DFT results

## uncovered amorphous HfO₂ surface, reaction Hf* + 4 Htfac(g) → Hf vacancy holding 4 H + Hf(tfac)4(g) (tfac = trifluoroacetylacetonate) at a top Hf atom (originally bonded to 5 O), 1.19 nm² cell
r2SCAN+rVV10 results
remark: this method missed its lab check on which materials etch; one patch of a glass that a learned potential made
total reaction energy per atom removed: -4.31 eV

## δ-ZnCl₂ (100) slab, reaction Zn* + 2 Cl* + H(Me2amd)(g) → Zn vacancy + ZnCl(Me2amd)(g) + HCl(g) (Me2amd = N,N'-dimethylacetamidinate) at a top Zn atom (originally bonded to 4 Cl), 1.82 nm² cell
rev-vdW-DF2//r2SCAN+rVV10 results
remark: r2SCAN+rVV10 missed its lab check on which materials etch
total reaction energy per atom removed: 2.72 eV

## uncovered amorphous Al₂O₃ surface, reaction Al* + 3 Hacnac(g) → Al vacancy holding 3 H + Al(acnac)3(g) (acnac = 4-iminopent-2-en-2-olate) at a top Al atom (originally bonded to 3 O), 1.11 nm² cell
ωB97M-V//r2SCAN+rVV10 results
remark: r2SCAN+rVV10 missed its lab check on which materials etch; one patch of a glass that a learned potential made
total reaction energy per atom removed: -3.08 eV

## InF3(01-12), reaction In* + 3 F* + 3 HCOOH(g) → In vacancy + In(HCOO)3(g) + 3 HF(g) at a top In atom (originally bonded to 6 F), 1.17 nm² cell
ωB97M-V//r2SCAN+rVV10 results
remark: r2SCAN+rVV10 missed its lab check on which materials etch
total reaction energy per atom removed: 3.46 eV

## fluorinated ZnO(101̄0) in the wurtzite structure, 11.9×10¹⁴ F/cm², reaction Zn* + 2 F* + THF(g) → Zn vacancy + ZnF2(THF)(g) at a top Zn atom (originally bonded to 4 F and 1 O), 1.34 nm² cell
rev-vdW-DF2//r2SCAN+rVV10 results
remark: not checked against measurements; the surface is metastable, as it has a lower form
total reaction energy per atom removed: 1.49 eV

## amorphous form of AlOF, reaction Al* + 3 F* + 2 HBr(g) → Al vacancy + AlFBr2(g) + 2 HF(g) at a top Al atom (originally bonded to 4 F and 2 O), in a rebuilt form of the surface, 1.39 nm² cell
RPBE//r2SCAN+rVV10 results
remark: r2SCAN+rVV10 missed its lab check on which materials etch; one site of one small amorphous model
total reaction energy per atom removed: 3.43 eV

## amorphous form of AlF₃, reaction Al* + 3 F* + HCOOH(g) → Al vacancy + AlF2(HCOO)(g) + HF(g) at a top Al atom (originally bonded to 5 F), 1.39 nm² cell
HSE06-D3(BJ)//r2SCAN+rVV10 results
remark: r2SCAN+rVV10 missed its lab check on which materials etch; one site of one small amorphous model
total reaction energy per atom removed: 3.59 eV

## surface-fluorinated monoclinic ZrO₂(1̄11) (F coverage: 18.0 atoms/nm²), reaction Zr* + 4 F* + 4 Ga(NMe2)3(g) → Zr vacancy + Zr(NMe2)4(g) + 4 GaF(NMe2)2(g) at a top Zr atom (originally bonded to already come out onto the surface, 6.4 Å from its site, and has 6 F), in a rebuilt form of the surface, 1.33 nm² cell
HSE06-D3(BJ)//r2SCAN+rVV10 results
remark: r2SCAN+rVV10 missed its lab check on which materials etch; the surface has many rebuilt forms, and lower ones may exist; the surface is metastable, as it has a lower form
total reaction energy per atom removed: 4.36 eV